DFT results

compound	case	method	remark	quadrupole coupling eQVzz/h of ²⁷Al [MHz]	net spin on the atom (in its Voronoi cell) [electrons]
wurtzite AlN	defect pair of substitutional S on the N site and substitutional Ge on the Al site, charge +1, spin 1/2, about Cs symmetry, nucleus: Al with 4 N at 1.89 to 1.90 Å, 3.33 Å from the atom with the most spin	r²SCAN on HSE06 geometries	this charge is never the stable one	1.30	0.014